DFT results

Compound; Space group; Theory; Result; observed
cubic perovskite BaMoO3; Pm-3m; r2SCAN; "density 7.01 g/cm³; energy above competing phases -33 meV/atom; cohesive energy 5.88 eV/atom; states at Fermi level 0.31 per eV per atom"; density = 7.08 g/cm³ (cubic perovskite, theoretical density)
NbMo3Re4; Im-3m; r2SCAN; volume 15.5 Å³ per atom; -
Li2CaSiO4; Cm; r2SCAN; static dielectric constant 9.8; -
LaPaO4; P4/mmm; r2SCAN; computed band gap 2.66 eV; -